•Si≡Si3 defect near the Al2O3/Si(001) interface, 0.9 Å into the Si from interface 1, the upper (001) face of Si against Al2O3, total charge 0, reaction: Si• + H2 → Si-H + H; LC-ωPBE + transition-state theory with a kT/h prefactor (remark: one path at one site in one model; the bonds that change differ from those named; the released atom ends up bonded, not free; the same calculation in HSE06 missed its lab check); log10 of the ZPE-corrected forward rate constant in s⁻¹ at 125 °C: 1.0; log10 of the ZPE-corrected forward rate constant in s⁻¹ at 400 °C: 6.1; log10 kr (s⁻¹, ZPE-corrected, T = 125 °C): -7.3; log10 kr (s⁻¹, ZPE-corrected, T = 400 °C): 1.2
missing O atom near the interface of amorphous ZrO2 with amorphous Al2O3, 1.8 Å into the amorphous ZrO2 from interface 1, total charge +1, reaction: H in the O vacancy → the vacancy + H on a nearby anion; HISS + transition-state theory with a kT/h prefactor (remark: one path at one site in one model; an end point may not be fully relaxed; the path dips below its start; not checked against measurements); log10 of the ZPE-corrected forward rate constant in s⁻¹ at 125 °C: -29.8; log10 of the ZPE-corrected forward rate constant in s⁻¹ at 400 °C: -12.1
Si DB backed by three O atoms near the Si0.75Ge0.25(001)/SiO2 interface, Si0.75Ge0.25 strained to Si, 3.6 Å into the amorphous SiO2 from interface 2, total charge 0, reaction: Si• + H2 → Si-H + H; RPBE + transition-state theory with a kT/h prefactor (remark: one path at one site in one model; the same calculation in HSE06 missed its lab check); log10 of the ZPE-corrected forward rate constant in s⁻¹ at 125 °C: 7.0; log10 of the ZPE-corrected forward rate constant in s⁻¹ at 400 °C: 9.7
near-interface regular Zn–O bond, a-HfO2 on a-InGaZnO4, 0.4 Å into the amorphous HfO2 from interface 1, total charge 0, reaction: among the atoms of Zn-O + HF, a step that breaks Ga-O, Ga-O, Zn-O, Zn-O, O-H, Hf-O and Hf-O and forms Zn-O, O-H and Hf-O; HSE06 + transition-state theory with a kT/h prefactor (remark: one path at one site in one model; a more direct path may be much lower; more than one step, with one saddle converged; not checked against measurements); log10 of the ZPE-corrected forward rate constant in s⁻¹ at 125 °C: -11.0; log10 of the ZPE-corrected forward rate constant in s⁻¹ at 400 °C: -1.0; log10 kr (s⁻¹, ZPE-corrected, T = 125 °C): -14.4; log10 kr (s⁻¹, ZPE-corrected, T = 400 °C): -3.0
near-interface Si dangling bond with three C neighbours in SiO2 on the polar 4H-SiC surfaces, 0.8 Å into the 4H-SiC from interface 1, the Si face, (0001), of 4H-SiC against SiO2, total charge 0, reaction: Si-H + NH3 → Si-NH2 + H2; HISS + transition-state theory with a kT/h prefactor (remark: one path at one site in one model; the bonds that change differ from those named; more than one step, with one saddle converged; not checked against measurements); log10 of the ZPE-corrected forward rate constant in s⁻¹ at 125 °C: -11.0; log10 of the ZPE-corrected forward rate constant in s⁻¹ at 400 °C: -1.0; log10 kr (s⁻¹, ZPE-corrected, T = 125 °C): -10.6; log10 kr (s⁻¹, ZPE-corrected, T = 400 °C): -0.7
near-interface regular Al–O bond, a-Al2O3 on a-InGaZn4O7, 2.9 Å into the amorphous Al2O3 from interface 1, total charge 0, reaction: Al-O + H2O → Al-OH + H-O; HISS + transition-state theory with a kT/h prefactor (remark: one path at one site in one model; the bonds that change differ from those named; more than one step, with one saddle converged; not checked against measurements); log10 of the ZPE-corrected forward rate constant in s⁻¹ at 125 °C: -2.8; log10 of the ZPE-corrected forward rate constant in s⁻¹ at 400 °C: 3.9; log10 kr (s⁻¹, ZPE-corrected, T = 125 °C): 1.0; log10 kr (s⁻¹, ZPE-corrected, T = 400 °C): 6.1
missing O atom near the interface of amorphous HfO2 with amorphous InGaZn4O7, 0.2 Å into the amorphous HfO2 from interface 1, total charge 0, reaction: the O vacancy + H2 → 2 H on its cations; HISS + transition-state theory with a kT/h prefactor (remark: one path at one site in one model; more than one step, with one saddle converged; not checked against measurements); log10 of the ZPE-corrected forward rate constant in s⁻¹ at 125 °C: 6.9; log10 of the ZPE-corrected forward rate constant in s⁻¹ at 400 °C: 9.6; log10 kr (s⁻¹, ZPE-corrected, T = 125 °C): -15.9; log10 kr (s⁻¹, ZPE-corrected, T = 400 °C): -3.9
a Si dangling bond (backed by two O and one Si) near the interface of SiO2 on Si(001) (model 2), 0.9 Å into the amorphous SiO2 from interface 1, total charge +1, reaction: Si-H + H on an anion → bare Si + H2; HISS + transition-state theory with a kT/h prefactor (remark: one path at one site in one model; the bonds that change differ from those named; the reactants have a lower arrangement; the same calculation in HSE06 missed its lab check); log10 of the ZPE-corrected forward rate constant in s⁻¹ at 125 °C: 9.5; log10 of the ZPE-corrected forward rate constant in s⁻¹ at 400 °C: 11.1